Compound & Space group & Case & Functional & Remark & Solution energy of Rh relative to bulk Rh [eV] \\
\hline
ditungsten carbide & P-31m, #162 & Rh interstitial & r2SCAN & not checked against measurements & 3.96 \\